Computed values

* ordered Cd$_{0.25}$Zn$_{0.75}$S (P-43m, no. 215): DFT (PBEsol) m$_e$* 0.16 mₑ
* ordered WSe$_{0.5}$Te$_{1.5}$ (P-3m1, no. 164): rev-vdW-DF2 (remark: doubtful) m$_e$* 0.54 mₑ
* GaScGeSiO$_7$ (P1, no. 1), -3% biaxial strain parallel to (001), zero out-of-plane strain: r2SCAN+D3(BJ)-ATM m$_e$* 0.52 mₑ
* AlBiLa$_2$O$_6$ (P-6m2, no. 187): r2SCAN meta-GGA (remark: doubtful) m$_e$* 2.89 mₑ
* WMoS4 (Pmma): r2SCAN+rVV10 m$_e$* 0.63 mₑ
* ZrHfSiO$_6$ (P3m1, no. 156), with the lattice vectors of HfZrTiO$_6$: DFT (PBEsol) m$_e$* 1.41 mₑ
* MgTiO3 (I4/mcm): AM05 (remark: doubtful) m$_e$* 0.77 mₑ
* InScN2 (I-42d): DFT-LDA m$_e$* 0.49 mₑ
* AlAgCs$_2$F$_6$ (Fm-3m, no. 225): GLLB-SC m$_e$* 0.73 mₑ
* Mg2TiSiO6 (R3), -0.8% biaxial strain in the (10-10) plane: DFT-LDA m$_e$* 2.06 mₑ
* W$_2$ZnMgO$_8$ (P2, no. 3), +2.4% uniaxial deformation along [001]: DFT (PBE) m$_e$* 2.22 mₑ
* Mg2AsBr (R3m): r2SCAN meta-GGA m$_e$* 0.19 mₑ